1. ZrO<sub>2</sub> in the tetragonal P42/nmc structure with Al replacing 12.5% of the cations, charge-balanced by vacancies on 3.12% of the O sites, epitaxially strained to the (001) plane of the polar phase at 0% biaxial strain, in its own lowest-energy orientation, single Zr<sub>28</sub>Al<sub>4</sub>O<sub>62</sub> SQS: DFT (LDA) (remark: the same calculation in r2SCAN+rVV10 missed its lab check; the tetragonal cell is distorted, and is tetragonal only on average) energy difference with respect to the film in the monoclinic phase -13.5 meV per formula unit
2. 4H-silicon carbide, Rh atom occupying a Si lattice site, 4H polytype, charge -1, spin 1, on the hexagonal site of Si, about Cs symmetry, nucleus: Si with 4 C at 1.84 to 1.90 Å, 3.1 Å from the atom with the most spin, mean of 2 alike: PBEsol on HSE06 geometries (remark: the ground state is unsure; the isotropic part lacks core polarization) isotropic HFCC of ²⁹Si -12.7 MHz, anisotropic HF interaction constant b for ²⁹Si (defined by A∥ = a + 2b) -0.52 MHz
3. amorphous multicomponent oxide with In, Ga and Zn cations in a mole ratio of 2:3:1, O atom (bonded to 1 In and 2 Ga; 3.01 Å from the defect) at an O vacancy (charge +2; the missing O was bonded to 4 In; nearest metals In at 2.2 Å, In at 2.4 Å, In at 2.6 Å, Ga at 2.7 Å and In at 2.8 Å): LAK on r2SCAN geometries (remark: such values missed their lab check; a learned potential made the glass) ¹⁷O C_Q 5.11 MHz
4. freestanding TiO<sub>2</sub> thin film with (001) surfaces and 6 cation layers derived from the orthorhombic α-PbO<sub>2</sub>-type structure (Pbcn), planes indexed in a 4.5 × 5.5 × 4.9 Å lattice, (2×1) surface mesh, loading of 2 HF/50 Å² on each face: r2SCAN+rVV10 (remark: not checked against measurements) mean cation–OH bond distance for 2-fold coordinated OH at the surface 2.01 Å, mean Bader charge q<sub>B</sub> of surface OH species shared by 2 metal centres -0.60 e
5. Si(001)–Si<sub>3</sub>N<sub>4</sub> interface, interstitial H (charge -1; 4.6 Å into the amorphous Si3N4 from the interface; nearest its centre are H at 0.0 Å, Si at 1.4 Å and N at 2.2 Å) in a stack: PBEsol on HSE06 geometries (remark: atoms' shifts narrowly missed their lab check; one small model of the interface) initial-state Si 2p XPS shift produced by the defect at a single atomic site 2.6 Å from its center -0.26 eV, initial-state Si 2p XPS shift produced by the defect at a single atomic site 2.7 Å from its center -0.21 eV, initial-state Si 2p XPS shift produced by the defect at a single atomic site 2.8 Å from its center -0.24 eV, initial-state Si 2p XPS shift produced by the defect at a single atomic site 2.9 Å from its center -0.15 eV, initial-state Si 2p XPS shift produced by the defect at a single atomic site 3.0 Å from its center -0.17 eV, initial-state N 1s XPS shift produced by the defect at a single atomic site 3.1 Å from its center -0.22 eV
6. CdS:Ga (wurtzite, P6₃mc) with Ga replacing 1.39% of the Cd atoms (2.8×10²⁰ cm⁻³), periodic dopant array, charge state q = 0, cell fixed to the undoped r2SCAN+rVV10 lattice, no SOC: LAK on r2SCAN geometries (remark: not checked against measurements) Fermi level relative to the conduction band minimum of the undoped host at the same electron concentration with a jellium background 0.625 eV
7. inward migration of O at the N-terminated (10-11) surface of ε-TaN, O_ads → O_sub for the weakest-bound of 8 adatoms per cell (9.5 atoms nm⁻²), minimum-energy sites, subsurface site taken within the first 2.15 Å, coadsorbates staying on the surface: BEEF-vdW on rescaled rev-vdW-DF2 geometries (remark: not checked against measurements; the layer reconstructs the surface, and other reconstructions may be lower; metastable, as a structure with a displaced host atom lies lower; the highest saddle may be that of a move along the surface; the saddle leads to a state with a displaced host atom) zero-point-exclusive overall barrier height 2.15 eV
8. prereaction complex for the ligand exchange AlHCl<sub>2</sub>(g) + BH<sub>3</sub>(g) → AlH<sub>2</sub>Cl(g) + BH<sub>2</sub>Cl(g), in the singlet electronic state: ωB97X-D3(BJ) Al–Cl distance (bond broken in the reaction) 2.07 Å, Mayer bond order of the Al–Cl bond broken in the reaction 1.26, B–H distance (bond broken in the reaction) 1.29 Å, Mayer bond order of the B–H bond broken in the reaction 0.50, Al–H distance (bond formed in the reaction) 1.73 Å, Al-H MBO (bond formed on reaction) 0.45
9. zinc-blende ZnSe (F-43m), vacancy of Zn next to interstitial H, charge -1, atom: Se with 3 Zn at 2.39 to 2.40 Å, 2.3 Å from the defect: HSE06 ΔSCF on r2SCAN geometries (remark: such values missed their lab check, which had only other elements) Se 3d core-level binding energy shift from the defect-free crystal -1.02 eV
10. Si(100)-(2×1), with one Br on each dimer atom, C atom (in C2H6Al; bonded to 3 H and Al; one of 2 alike) of reacted AlMe3 (split into C2H6AlBr (with Br from the slab, with no bond to the surface) and CH3 (on Si)), coverage 0.85 per nm²: PBEsol ΔSCF on r2SCAN+rVV10 geometries (remark: its lab check passed, but had no case like this; other products may be lower) binding energy E<sub>b</sub> of the carbon 1s level with respect to the vacuum level of the surface without adsorbates (calibrated to one measured line) 288.71 eV
11. reaction Ru(cod)(CO)3* + O* → Ru(CO)3* + cyclo[CH(O)CH2CH2CHCHCH2CH2CH]* on Ru(0001) precovered with 7.5 O per nm², 1.59 nm² cell, cod: 1,5-cyclooctadiene: harmonic transition-state theory on optB88-vdW//rev-vdW-DF2 (remark: the same calculation in rev-vdW-DF2 missed its lab check on clean surfaces' barriers; a ligand is bound by another atom than usual; the barrier may be far too high, as the path may not begin at the reactant's lowest pose; the path's real top is probably higher; only an estimate, as no saddle converged; may be too fast, as any rise to the separated fragments isn't counted) log10 of the forward rate coefficient in s⁻¹ per surface site at 200 °C, for unit coverages of the reactants -21.0, log10 of the forward rate coefficient in s⁻¹ per surface site at 300 °C, for unit coverages of the reactants -14.6, log10 of the forward rate coefficient in s⁻¹ per surface site at 400 °C, for unit coverages of the reactants -10.0
12. amorphous indium gallium oxide with an atomic In:Ga ratio of 1:2, O atom (bonded to 2 In and 1 Ga; 2.63 Å from the defect) at an O vacancy (charge +2; the missing O was bonded to 1 In and 2 Ga; nearest metals Ga at 1.8 Å, In at 2.1 Å, Ga at 2.6 Å, Ga at 3.2 Å and In at 3.3 Å): LAK on r2SCAN geometries (remark: such values missed their lab check; a learned potential made the glass; includes a lasting rearrangement of the glass) ¹⁷O C_Q 4.13 MHz